DFT results

MS1 run on Mg2ZnO3 (P4/nmm), (100) surface, 9.0 Å film (remark: doubtful: it includes the strain energy of another functional's geometry) finished: surface energy = 2.03 J/m2
MACE-MPA-0 (machine-learned potential) run on Li2B2Se3S (C2) finished: shear modulus (Hill average) = 26.74 GPa, Young's modulus (Hill average) = 69.39 GPa, highest zone-centre vibration of the computed cell = 626.0 cm⁻¹, energy of mixing from LiBSe2 and LiBS2 in the I-42d structure = 8.365 meV/atom, Poisson's ratio (Hill average) = 0.297, longitudinal speed of sound in a polycrystal = 5.031 km/s